Calculated properties

| formula | theory | result |
|---|---|---|
| K2PtS2 (011) [Immm] covered by SnO (001) [P4/nmm] | r²SCAN+rVV10 | work of interfacial separation 0.269 J/m²; shortest nearest-neighbor distance across the interface 3.72 angstrom; dipole-induced potential shift at the interface 0.817 eV |
| InNbO4 (110) [P2/c] covered by RbTmO2 (10-14) [R-3m] | r²SCAN+rVV10 | work of interfacial separation 1.27 J/m²; shortest nearest-neighbor distance across the interface 2.06 angstrom; dipole-induced potential shift at the interface -2.09 eV |
| SrTiO3 (100) [Pm-3m] on top of MnSe (100) [Fm-3m] | r²SCAN+rVV10 with HSE06 band edges | valence-band edge of SrTiO3 above that of MnSe -2.92 eV; conduction-band edge of SrTiO3 above that of MnSe -1.78 eV |
| Cmcm TiSi2(010) on Fm-3m HfC(100) | r²SCAN+rVV10 | work of interfacial separation 2.54 J/m²; shortest nearest-neighbor distance across the interface 1.89 angstrom; ΔΦ (TiSi2 relative to HfC) -0.291 eV |